trigonal Sr₇ZnMn₁₆F₄₈ (P31m, trigonal), anion: F
functional: HSE06 hybrid DFT
ΔE_rxn for hydrolytic decomposition yielding HF: 0.38 eV per H₂O